Within rev-vdW-DF2, the band of the rock of CH3 bonded to Si (mixed with the antisymmetric Si-C stretch of CH3 bonded to Si; motion of the slab's own bonds; the 3rd highest in wavenumber of 3 such; 2 modes per cell) at the reacting site before the step O-SiMe3* + ZrCp(NMe2)3 → O-Zr(C5H5)(NMe2)2* + SiMe3(NMe2) (earlier: SiMe3(NMe2) binds at O-H and loses NMe2 as HNMe2) on α-cristobalite SiO$_{2}$(101) slab bearing 4.9 single silanols (≡Si-OH) per square nanometer of surface (in-plane cell area of 1.6 nm²) (remark: not checked against measurements; less sure, as it couples to atoms that were held) is found to have an infrared intensity (per cell, field normal to the surface) of 0.2 km/mol.